First-principles data

r2SCAN gives AlTi6As2 (space group P-62m) a shortest Ti–Al distance of 2.52 Å and a shortest Ti–As distance of 2.59 Å. r²SCAN+rVV10 gives InY8Sb3Te4 (space group R-3m) a shortest Y–In distance of 3.00 Å, a shortest Y–Sb distance of 3.04 Å and a shortest Y–Te distance of 3.13 Å. r²SCAN+U predicts that MgCuP2O7 (space group P-1) has a shortest P–O distance of 1.50 Å, a shortest Cu–O distance of 1.94 Å and a shortest Mg–O distance of 2.02 Å. r²SCAN+rVV10 gives Cs2P2S6 (space group Immm) a shortest P–S distance of 1.97 Å and a shortest Cs–S distance of 3.60 Å. r2SCAN predicts that Rh5YSb2 (space group Immm) has a shortest Rh–Sb distance of 2.51 Å and a shortest Y–Rh distance of 3.22 Å. r²SCAN+rVV10 gives Pt4Sr3Sb4 (space group Immm) a shortest Pt–Sb distance of 2.59 Å, a shortest Sr–Pt distance of 3.30 Å and a shortest Sr–Sb distance of 3.39 Å. r²SCAN+rVV10 predicts that PaCeRb2S4 (space group P2/m) has a shortest Pa–S distance of 2.80 Å, a shortest Ce–S distance of 2.88 Å and a shortest Rb–S distance of 3.29 Å. r2SCAN gives Y2PtSi (space group P21/m) a shortest Pt–Si distance of 2.67 Å and a shortest Y–Pt distance of 2.92 Å.